Within DFT-PBEsol, Ag₂ClI [P3m1] is found to have a CBM effective mass of 0.21 mₑ. Within DFT (LDA), an atomically thin sheet of ZnCdCl₄ (ε_biax = +1.2% in plane) is found to have a CBM effective mass of 0.42 mₑ. Na2AgBi3S6 [C2/m] (+1% biaxial strain in the (001) plane) was studied in DFT-r2SCAN, where its CBM effective mass equals 0.26 mₑ. Within AM05, Ge₂SiN₄ [Pm] (+3.6% shear deformation between [001] and [010]) is found to have a CBM effective mass of 0.34 mₑ. Ga₃InSe₂S₂ [P3m1] (P = 4 GPa) was studied in PBE+D4, where its CBM effective mass equals 0.37 mₑ. Within GFN1-xTB (tight binding), 4H-carborundum (-1.5% isotropic strain within the (0001) plane) is found to have a CBM effective mass of 0.53 mₑ. Experimentally, unstrained SiC (4H, P63mc) has an electron mass of 0.36 m_e (conductivity). Within DFT-PBEsol, Cd8SSe7 [Pm] is found to have a CBM effective mass of 0.06 mₑ. Al₂GaSb₃ [I4̄m2] (+1% uniaxial deformation along [001], cell otherwise fixed) was studied in DFT-PBE, where its CBM effective mass equals 0.07 mₑ. Within GLLB-SC, Al₃InN₄ [C2/m] is found to have a CBM effective mass of 0.30 mₑ. Within DFT-PBEsol, GaAlO3 [R3m] is found to have a CBM effective mass of 0.29 mₑ. Mg4HfN4 [P-43m] was studied in DFT-PBEsol, where its CBM effective mass equals 0.38 mₑ. Hf3SnO8 [P-4m2] was studied in DFT-PBEsol, where its CBM effective mass equals 0.44 mₑ. An atomically thin sheet of ZrHfN₂Br₂ was studied in DFT-PBEsol, where its CBM effective mass equals 0.61 mₑ. MgIn2HfO6 [P-3m1] (+0.75% uniaxial strain along [11-20]) was studied in r2SCAN+D3(BJ)-ATM, where its CBM effective mass equals 0.33 mₑ. Within rev-vdW-DF2, WO₂F₂ (tungsten dioxydifluoride) [Pmc2₁] (+1% isotropic strain within the (100) plane) (remark: doubtful) is found to have a CBM effective mass of 0.92 mₑ. Within AM05, Ba2HfPbO6 [P4/mmm] (remark: doubtful: the gap is so narrow that the bands may be inverted) is found to have a CBM effective mass of 0.16 mₑ. An atomically thin sheet of GeSb₂STe₃ (in-plane uniaxial ε = +1.5%, ⊥ shortest lattice translation) was studied in DFT-PBEsol, where its CBM effective mass equals 0.14 mₑ. ScNbO₄ (scandium orthoniobate) [P4̄m2] (using the YNbO₄ cell parameters) was studied in DFT-PBEsol (remark: doubtful), where its CBM effective mass equals 0.60 mₑ. Within DFT-PBEsol, AlGaScN₃ [P3m1] is found to have a CBM effective mass of 0.45 mₑ. Within DFT-r2SCAN, Al₃GaN₄ [Cm] is found to have a CBM effective mass of 0.28 mₑ. In₂CdSe₂Te₂ [Ama2] was studied in DFT-PBE (remark: doubtful: the gap is so narrow that the bands may be inverted), where its CBM effective mass equals 0.09 mₑ. Within optB88-vdW, NaNbO2S [P4/mmm] (remark: doubtful) is found to have a CBM effective mass of 0.26 mₑ. Within RPBE, Al3PAs2 [Cmc21] (-1.5% uniaxial strain along [010]) is found to have a CBM effective mass of 0.32 mₑ. Within DFT-PBEsol, AlGaPAs [Pmc21] (+1.2% shear strain between [001] and [010]) is found to have a CBM effective mass of 0.23 mₑ. Within GFN1-xTB (tight binding), PbSi4C5 [R3m] (-3.6% biaxial strain in the (0001) plane) is found to have a CBM effective mass of 0.74 mₑ. Within DFT-r2SCAN, Zn₅MgO₆ [Cm] is found to have a CBM effective mass of 0.22 mₑ. Sc2YInO6 [R3] (+1.5% biaxial strain in the (0001) plane) was studied in DFT-PBEsol, where its CBM effective mass equals 0.50 mₑ. InGa3Se3S [P3m1] (at 4.5 GPa) was studied in DFT (LDA) (remark: doubtful), where its CBM effective mass equals 0.10 mₑ. Within DFT (LDA), Cd₂BaP₂ [P3̄m1] (-0.8% isotropic strain within the (0001) plane) (remark: doubtful) is found to have a CBM effective mass of 0.14 mₑ. Within DFT-PBE, SiGe₅N₈ [Pm] (+1.6% isotropic strain within the (001) plane) is found to have a CBM effective mass of 0.26 mₑ. Within PBE+D3(BJ), In₄SeS₃ [P3m1] is found to have a CBM effective mass of 0.12 mₑ. Within DFT-PBEsol, TiZr₂HfO₈ [C222] (+1% isotropic strain within the (001) plane) is found to have a CBM effective mass of 0.85 mₑ.